Calculated properties

crystal	system	method	remark	result
W in place of one Si atom 5.4 Å below the Si-terminated C49-TiSi2(021) surface	axes a < c < b	BEEF-vdW on rescaled rev-vdW-DF2 geometries	the same calculation in rev-vdW-DF2 missed its lab check on pure metals; the real surface would probably be partly covered by its own adatoms	formation energy of substitutional W on the Si site (referenced to the elemental solids) 1.91 eV
Zn in place of one Ir atom 4.6 Å below the stepped Ir(211) surface	-	r2SCAN+rVV10 on rescaled rev-vdW-DF2 geometries	the same calculation in rev-vdW-DF2 missed its lab check on pure metals	formation energy of substitutional Zn on the Ir site (referenced to the elemental solids) -0.04 eV
single Cl dopant replacing a host atom 0.7 Å under the Ru(10$\bar{1}$0) surface	structural relaxation displaces chlorine from the site	RPBE on rescaled rev-vdW-DF2 geometries	the same calculation in rev-vdW-DF2 missed its lab check on pure metals	energy to replace one ruthenium atom with chlorine, referred to gaseous HCl less half a molecule of H$_2$ and to solid ruthenium 0.25 eV; solute segregation energy (zero at the corresponding site 4.6 Å deep, negative where this site is more stable) -4.66 eV
single substitutional In impurity in the surface plane of Nb(110)	-	r2SCAN+rVV10 on rescaled rev-vdW-DF2 geometries	the same calculation in rev-vdW-DF2 missed its lab check on pure metals	substitution energy of In for Nb (In referenced to gas-phase InH$_3$ minus 3/2 H$_2$, Nb to solid Nb) -3.31 eV; solute segregation energy (zero at the corresponding site 4.6 Å deep, negative where this site is more stable) -0.82 eV
single Mg dopant replacing a host atom 3.0 Å under the Mo(100) surface	-	RPBE on rescaled rev-vdW-DF2 geometries	the same calculation in rev-vdW-DF2 missed its lab check on pure metals	formation energy of substitutional Mg on the Mo site (referenced to the elemental solids) 0.69 eV
substitutional Zn at a top-layer Al site of the Al-terminated RuAl(100) surface	-	rev-vdW-DF2	this method missed its lab check on pure metals	formation energy of substitutional Zn on the Al site (referenced to the elemental solids) 0.69 eV; solute segregation energy (zero at the corresponding site 5.8 Å deep, negative where this site is more stable) -1.01 eV
Ni/Si-terminated NiSi(111) with one Ni atom 0.3 Å below the surface replaced by Mg	shortest axis b, longest axis c, magnesium relaxes out of the lattice site	BEEF-vdW on rescaled rev-vdW-DF2 geometries	the same calculation in rev-vdW-DF2 missed its lab check on pure metals	substitution energy of Mg for Ni relative to solid Mg and ferromagnetic bulk Ni 0.64 eV; solute segregation energy (zero at the corresponding site 4.0 Å deep, negative where this site is more stable) -1.77 eV
Co/Si-terminated CoSi(100) with one Co atom 3.0 Å below the surface replaced by Zn	-	rev-vdW-DF2	this method missed its lab check on pure metals; the clean slab may be magnetic	substitution energy of Zn for Co relative to solid Zn and ferromagnetic bulk Co 1.73 eV
S in place of one Cu atom in the top plane of the Cu(111) surface	-	rev-vdW-DF2	this method missed its lab check on pure metals	E$_{sub}$ (S from H$_2$S(g) − H$_2$(g), Cu to Cu(s)) -0.74 eV; solute segregation energy (zero at the corresponding site 4.1 Å deep, negative where this site is more stable) -1.27 eV
Mg in place of one Rh atom 3.3 Å below the Si-terminated MnP-type RhSi(011) surface	axes b < a < c	BEEF-vdW on rescaled rev-vdW-DF2 geometries	the same calculation in rev-vdW-DF2 missed its lab check on pure metals	formation energy of substitutional Mg on the Rh site (referenced to the elemental solids) 1.75 eV
N in place of one Si atom 3.0 Å below the Si-terminated NiSi2(111) surface	N relaxes off the site	rev-vdW-DF2	this method missed its lab check on pure metals	substitution energy of N for Si (N referenced to gas-phase NH$_3$ minus 3/2 H$_2$, Si to solid Si) 2.79 eV; solute segregation energy (zero at the corresponding site 4.6 Å deep, negative where this site is more stable) -0.05 eV
Ti in place of one Si atom 0.6 Å below the Si-terminated hexagonal MoSi2(10-11) surface	-	r2SCAN+rVV10 on rescaled rev-vdW-DF2 geometries	the same calculation in rev-vdW-DF2 missed its lab check on pure metals	formation energy of substitutional Ti on the Si site (referenced to the elemental solids) -0.08 eV; solute segregation energy (zero at the corresponding site 4.5 Å deep, negative where this site is more stable) -0.59 eV
substitutional Mo at a top-layer Si site of the Si-terminated CoSi$_2$(111) surface	structural relaxation displaces molybdenum from the site	BEEF-vdW on rescaled rev-vdW-DF2 geometries	the same calculation in rev-vdW-DF2 missed its lab check on pure metals; the thin clean slab is slightly more stable with its upper planes slid	formation energy of substitutional Mo on the Si site (referenced to the elemental solids) 0.69 eV; solute segregation energy (zero at the corresponding site 6.1 Å deep, negative where this site is more stable) 0.12 eV
F in place of one Si atom 3.1 Å below the Ni-terminated δ-Ni2Si(100) surface	axes b < a < c	r2SCAN+rVV10 on rescaled rev-vdW-DF2 geometries	the same calculation in rev-vdW-DF2 missed its lab check on pure metals; the clean slab may be magnetic	energy to replace one silicon atom with fluorine, referred to gaseous HF less half a molecule of H$_2$ and to solid silicon 4.25 eV
Ru in place of one Sc atom 4.9 Å below the Al/Sc-terminated Al3Sc(111) surface	-	r2SCAN+rVV10 on rescaled rev-vdW-DF2 geometries	the same calculation in rev-vdW-DF2 missed its lab check on pure metals	formation energy of substitutional Ru on the Sc site (referenced to the elemental solids) 1.65 eV
one Ge atom filling a single Nb vacancy 0.7 Å beneath the Si-terminated (10$\bar{1}$2) facet of NbSi$_2$	structural relaxation displaces germanium from the site	r2SCAN+rVV10 on rescaled rev-vdW-DF2 geometries	the same calculation in rev-vdW-DF2 missed its lab check on pure metals; a host atom moved far off its site	formation energy of substitutional Ge on the Nb site (referenced to the elemental solids) 2.15 eV; solute segregation energy (zero at the corresponding site 4.1 Å deep, negative where this site is more stable) -2.63 eV